Crystal  Symmetry  Method  Result
NpPtGa5  P4/mmm  r2SCAN meta-GGA  mean Bader basin volume V_Bader of Np 20.3 Å3; mean Bader basin volume V_Bader of Pt 22.9 Å3; mean Bader basin volume V_Bader of Ga 17.2 Å3
Pt5GaSi  P4/mmm, no. 123  r2SCAN meta-GGA  mean Bader basin volume V_Bader of Pt 17.7 Å3; mean Bader basin volume V_Bader of Ga 10.5 Å3; mean Bader basin volume V_Bader of Si 7.3 Å3
K3La2AcTe6  C2/m, no. 12  r2SCAN+rVV10  mean Bader basin volume V_Bader of K 22.7 Å3; mean Bader basin volume V_Bader of La 24.0 Å3; mean Bader basin volume V_Bader of Ac 27.5 Å3; mean Bader basin volume V_Bader of Te 54.4 Å3
Tl2NiO4  Ima2, no. 46  r2SCAN+U  mean Bader basin volume V_Bader of Tl 15.1 Å3; mean Bader basin volume V_Bader of Ni 12.4 Å3; mean Bader basin volume V_Bader of O 13.7 Å3
La4SnAsS2  P2/m, no. 10  r2SCAN+rVV10  mean Bader basin volume V_Bader of La 23.5 Å3; mean Bader basin volume V_Bader of Sn 40.7 Å3; mean Bader basin volume V_Bader of As 35.5 Å3; mean Bader basin volume V_Bader of S 30.4 Å3
Pd2ZrTe3  P2_1/m, no. 11  r2SCAN+rVV10  mean Bader basin volume V_Bader of Pd 19.5 Å3; mean Bader basin volume V_Bader of Zr 14.5 Å3; mean Bader basin volume V_Bader of Te 33.6 Å3
YScNi2B2C2  P4mm, no. 99  r2SCAN meta-GGA  mean Bader basin volume V_Bader of Y 12.6 Å3; mean Bader basin volume V_Bader of Sc 10.0 Å3; mean Bader basin volume V_Bader of Ni 11.8 Å3; mean Bader basin volume V_Bader of B 6.4 Å3; mean Bader basin volume V_Bader of C 15.9 Å3
Pd2PTe2  P63/mmc  r2SCAN+rVV10  mean Bader basin volume V_Bader of P 18.0 Å3; mean Bader basin volume V_Bader of Pd 16.7 Å3; mean Bader basin volume V_Bader of Te 26.2 Å3
Ba2Hf3O8  C2/m, no. 12  r2SCAN meta-GGA  mean Bader basin volume V_Bader of Ba 26.1 Å3; mean Bader basin volume V_Bader of Hf 10.3 Å3; mean Bader basin volume V_Bader of O 16.3 Å3
Sr3Sc2In9  Immm, no. 71  r2SCAN meta-GGA  mean Bader basin volume V_Bader of Sr 21.3 Å3; mean Bader basin volume V_Bader of Sc 14.7 Å3; mean Bader basin volume V_Bader of In 32.6 Å3
Cu3Au2Al  Cmmm, no. 65  r2SCAN meta-GGA  mean Bader basin volume V_Bader of Cu 12.9 Å3; mean Bader basin volume V_Bader of Au 18.7 Å3; mean Bader basin volume V_Bader of Al 8.2 Å3
Ca6CeTe8  Fm-3m  r2SCAN+rVV10  mean Bader basin volume V_Bader of Ca 14.8 Å3; mean Bader basin volume V_Bader of Ce 21.1 Å3; mean Bader basin volume V_Bader of Te 49.5 Å3
BaRu2Ge2  Fddd  r2SCAN meta-GGA  mean Bader basin volume V_Bader of Ba 26.0 Å3; mean Bader basin volume V_Bader of Ru 21.3 Å3; mean Bader basin volume V_Bader of Ge 19.6 Å3
LaNiPdGa2  P4/nmm, no. 129  r2SCAN meta-GGA  mean Bader basin volume V_Bader of La 21.4 Å3; mean Bader basin volume V_Bader of Ni 16.9 Å3; mean Bader basin volume V_Bader of Pd 20.3 Å3; mean Bader basin volume V_Bader of Ga 16.5 Å3
Ca2AlVO6  P2_1/c, no. 14  r2SCAN meta-GGA  mean Bader basin volume V_Bader of Ca 10.9 Å3; mean Bader basin volume V_Bader of Al 3.1 Å3; mean Bader basin volume V_Bader of V 6.0 Å3; mean Bader basin volume V_Bader of O 11.9 Å3
Pt2BiTe  P-3m1, no. 164  r2SCAN+rVV10  mean Bader basin volume V_Bader of Pt 21.0 Å3; mean Bader basin volume V_Bader of Bi 20.9 Å3; mean Bader basin volume V_Bader of Te 31.1 Å3
FeAl  R-3m  r2SCAN meta-GGA  mean Bader basin volume V_Bader of Fe 16.2 Å3; mean Bader basin volume V_Bader of Al 10.1 Å3
La6Sb3As2P  C2/m  r2SCAN+rVV10  mean Bader basin volume V_Bader of La 23.7 Å3; mean Bader basin volume V_Bader of Sb 43.3 Å3; mean Bader basin volume V_Bader of As 36.8 Å3; mean Bader basin volume V_Bader of P 35.2 Å3
Pt2MnAl  P4/mmm, no. 123  r2SCAN meta-GGA  mean Bader basin volume V_Bader of Pt 21.3 Å3; mean Bader basin volume V_Bader of Mn 10.8 Å3; mean Bader basin volume V_Bader of Al 4.6 Å3
ZnPdF5  C2/c, no. 15  r2SCAN meta-GGA  mean Bader basin volume V_Bader of Zn 9.9 Å3; mean Bader basin volume V_Bader of Pd 12.8 Å3; mean Bader basin volume V_Bader of F 14.6 Å3
Na2ThBr6  Pnnm  r2SCAN+rVV10  mean Bader basin volume V_Bader of Na 9.5 Å3; mean Bader basin volume V_Bader of Th 21.2 Å3; mean Bader basin volume V_Bader of Br 42.1 Å3
FrBiF6  R-3, no. 148  r2SCAN meta-GGA  mean Bader basin volume V_Bader of Fr 40.2 Å3; mean Bader basin volume V_Bader of Bi 11.6 Å3; mean Bader basin volume V_Bader of F 17.5 Å3
Li6OCl4  R-3c, no. 167  r2SCAN meta-GGA  mean Bader basin volume V_Bader of Li 3.5 Å3; mean Bader basin volume V_Bader of O 16.8 Å3; mean Bader basin volume V_Bader of Cl 32.1 Å3
TlPbBiS3  P2_1/m, no. 11  r2SCAN+rVV10  mean Bader basin volume V_Bader of Tl 29.2 Å3; mean Bader basin volume V_Bader of Pb 25.1 Å3; mean Bader basin volume V_Bader of Bi 22.1 Å3; mean Bader basin volume V_Bader of S 27.8 Å3
LaScCu3  Cmcm, no. 63  r2SCAN meta-GGA  mean Bader basin volume V_Bader of La 21.9 Å3; mean Bader basin volume V_Bader of Sc 13.0 Å3; mean Bader basin volume V_Bader of Cu 20.7 Å3
MnCoNiZn  F-43m, no. 216  r2SCAN meta-GGA  mean Bader basin volume V_Bader of Mn 10.7 Å3; mean Bader basin volume V_Bader of Co 12.2 Å3; mean Bader basin volume V_Bader of Ni 12.6 Å3; mean Bader basin volume V_Bader of Zn 11.3 Å3
TiNbO4  Cm  r2SCAN+U  mean Bader basin volume V_Bader of Ti 7.3 Å3; mean Bader basin volume V_Bader of Nb 9.7 Å3; mean Bader basin volume V_Bader of O 12.6 Å3
Tl4CeY3S8  R-3m, no. 166  r2SCAN+rVV10  mean Bader basin volume V_Bader of Tl 29.8 Å3; mean Bader basin volume V_Bader of Ce 19.9 Å3; mean Bader basin volume V_Bader of Y 14.6 Å3; mean Bader basin volume V_Bader of S 29.8 Å3
Ag2C2O5  P1  r2SCAN meta-GGA  mean Bader basin volume V_Bader of Ag 18.9 Å3; mean Bader basin volume V_Bader of C 3.2 Å3; mean Bader basin volume V_Bader of O 13.1 Å3
La2RhPdAs2O2  P-4m2, no. 115  r2SCAN meta-GGA  mean Bader basin volume V_Bader of La 19.8 Å3; mean Bader basin volume V_Bader of Rh 18.9 Å3; mean Bader basin volume V_Bader of Pd 18.4 Å3; mean Bader basin volume V_Bader of As 22.2 Å3; mean Bader basin volume V_Bader of O 13.7 Å3
Sc2Rh3Al9  C2/c, no. 15  r2SCAN meta-GGA  mean Bader basin volume V_Bader of Sc 11.9 Å3; mean Bader basin volume V_Bader of Rh 35.0 Å3; mean Bader basin volume V_Bader of Al 10.3 Å3
Sc2FeRh5  Pbam, no. 55  r2SCAN meta-GGA  mean Bader basin volume V_Bader of Sc 9.3 Å3; mean Bader basin volume V_Bader of Fe 11.2 Å3; mean Bader basin volume V_Bader of Rh 17.7 Å3